DFT results

non-crystalline InGaZnO$_4$ formed by cooling at 270 kelvin per picosecond, O atom (bonded to 2 In and 1 Zn at 1.94 to 2.06 Å), melt-quench model no. 2, without defects | r2SCAN (remark: such values missed their lab check; a learned potential made the glass) | nuclear quadrupole coupling constant C_Q of ¹⁷O: 5.32 MHz | EFG asymmetry parameter η: 0.68